Computed values

When Cd8S6TeSe (Pm) is calculated with HSE06, the median optical transition energy is 6.519 eV and the ΔH_mix relative to Cd4S3Te (R3m) and Cd4S3Se (R3m) is 0.625 meV atom⁻¹.

We ran PBEsol on LiCaCoH6 (F-43m) and found that its lowest optical phonon frequency at Γ (imaginary shown as negative) is 203.8 1/cm, its average high-frequency dielectric constant is 4.607, its n∞ (orientational average) is 2.146 and its Δn (ne − no) is 0.000.

We ran BEEF-vdW on a (110)-oriented ordered Mg0.5Zn0.5Sc surface (Fm-3m) (4.8 Å slab) and found that its γ_surf is 1.08 J m-2.

We ran HSEsol on the point defect Zn_Fe in Al5FeHf (P4/mmm) (substituted fraction x = 1/4) and found that its N(E) within ~0.4 eV of EF is 0.274 states/eV per atom.

We ran vdW-DF-cx on the point defect I_S (site 6 of 6) in Mo3ReS6Te2 (P1) (substituted fraction x = 1/12) (remark: doubtful: it includes the strain energy of another functional's geometry) and found that its energy of substitution is 1.40 eV.

When Al substituting for Se (site 2 of 2) in SeO2 (Pmc21) (1 in 8) is calculated with MS0 (remark: doubtful: it includes the strain energy of another functional's geometry), the energy of substitution is -4.17 eV.

We ran HSE06 on a (110)-oriented GaPdRuZn surface (F-43m) (4.2 Å slab) and found that its E_vac − EF is 4.61 eV.

When a (100)-oriented ordered CdS0.5Te0.5 surface (Pmn21) (6.5 Å slab) is calculated with BLYP+D3, the EA is 3.51 eV.